Calculated properties

4H-SiC (P63mc), Mg on Si's site next to Si on C's site, 4H polytype, charge 0, on the Si site with 4 C at 1.88 to 1.89 Å and the C site with 4 Si at 1.89 Å, atom: Si with 3 Si at 2.20 Å and 1 Mg at 2.44 Å, part of the defect by r²SCAN ΔSCF (remark: such values missed their lab check; the frozen core may make Si's shifts 10 to 20% too large; less sure, as charge may have moved towards the hole) → Si 2p binding energy minus its site-averaged value in the defect-free lattice -1.83 eV, core-hole screening component of the Si 2p XPS chemical shift with respect to the mean over silicon sites in the defect-free crystal -0.83 eV
reaction AlH3(N(CH3)3)* → AlH3* + N(CH3)3* on Al-terminated γ-TiAl(110) precovered with 7.3 Br per nm², cell cross-section 1.37 nm^2 by r²SCAN+rVV10//rev-vdW-DF2 (remark: the same calculation in rev-vdW-DF2 missed its lab check on clean surfaces' barriers; the layer has a lower arrangement that the search missed; the barrier may be too high, as the path starts above the reactants' lowest state; the saddle has no imaginary mode on a rigid slab; the surface itself rearranges; counts from the reactant's rearranged layer; the top may be too high, as its layer is in a higher form than the reactant's; may include a further rebuilding of the surface; any barrier to entering the layer is left out; the slab's lower magnetic state isn't used) → ETS − E(gas-phase reactant) -1.00 eV